Simulation summary

Crystal & Symmetry & Theory & Result \\
\hline
Sc$_6$CuC$_4$ & Cmcm & r²SCAN & real dielectric function ε$_1$(633 nm) 6.6; ε$_2$ at 633 nm 15 \\
Pd$_4$Pt$_7$Sb & C2/m & r²SCAN & DOS at E$_F$ with SOC 1.18 per eV per atom \\
Ba3MgRe2O9 & P-3m1 & HSE06 & maximum absolute local magnetic moment on Re (atomic-sphere integration) 0.79 μB; maximum absolute local magnetic moment on O (atomic-sphere integration) 0.12 μB \\
Pd$_5$Ag$_2$Sb & I4/mmm & r²SCAN & bare plasma frequency ω$_{pl}$ 4.49 eV; rms Fermi velocity ⟨v_F²⟩^(1/2) 5.40 ×10⁵ m/s; product of resistivity and mean free path 14.2 ×10⁻¹⁶ Ω m²; plasma frequency along the direction where it is lowest 4.20 eV; largest principal value of ω$_p$ 5.01 eV; product of resistivity and electron mean free path along the most favourable axis 12.1 ×10⁻¹⁶ Ω m² \\
La$_2$Sn$_3$ & P4/mbm & r²SCAN & DOS at E$_F$ with SOC 0.45 per eV per atom \\
Ag$_4$Au$_3$Sn & Immm & r²SCAN & NN Ag–Au separation 2.84 Å; first-neighbor distance r(Ag–Ag) 2.85 Å; NN Ag–Sn separation 2.90 Å \\
Mo2Ru5AlB2 & P4/mbm & r²SCAN & lightness (L*) 80; a* 2; b* 2; CIE 1976 a,b chroma 2 \\
Li$_2$ScInS$_4$ & P2/m & r2SCAN shifted to the HSE06 gap & computed absorption onset energy minus bandgap 0.60 eV; E$_{onset}$ (direct absorption, α = 10/μm) 3.25 eV; direct contribution to the absorption coefficient at 589 nm 0.00 per μm; limiting efficiency of a 0.5-micrometre-thick solar cell based on the direct absorption spectrum 5.4 % \\
Cs$_3$AlGe$_2$O$_7$ & C2/c & r²SCAN & cesium 5p occupation number per atom 5.9; normalized first moment of the occupied Cs 5p projected density of states about the VBM -6.61 eV; aluminum 3p occupation number per atom 0.7; normalized first moment of the occupied Al 3p projected density of states about the VBM -3.57 eV; germanium 4s occupation number per atom 0.6; normalized first moment of the occupied Ge 4s projected density of states about the VBM -6.91 eV \\
SnVF$_4$ & Cmmm & HSE06 & computed band gap E$_g$ 2.04 eV \\
C$_{24}$H$_{26}$N$_2$O$_{18}$ & P$\bar{1}$ & r2SCAN+rVV10 & electron density-of-states effective mass 6.6 m_0; effective density of states for electrons at room temperature 4.3e+20 per cm³; spacing of the two lowest CBs 0.06 eV; DOS effective mass m*$_{DOS}$ (holes) 20 m_0; N$_v$ at room temperature 2.3e+21 per cm³; VB1–VB2 splitting 0.12 eV \\
Mg$_3$Rh$_2$Ag & Cmmm & r²SCAN & elastic stiffness constant C$_{44}$ 72.4 GPa; elastic stiffness constant C$_{55}$ 69.5 GPa; elastic stiffness constant C$_{66}$ 47.2 GPa \\
Sr$_3$ZnGe$_2$O$_8$ & P$\bar{3}$m1 & r²SCAN & bulk modulus 103 GPa \\
K3BN2 & R-3c & HSE06 & computed band gap E$_g$ 2.91 eV \\
MgIr3B4 & Cmcm & r²SCAN & ρλ along the worst axis 32.5 ×10⁻¹⁶ Ω m² \\
silica & Cmcm & r²SCAN & effective mass of holes in the c direction 1.1 m_0; b-axis hole mass m$_h$,b 1.7 m_0; a-axis hole effective mass 6.2 m_0 \\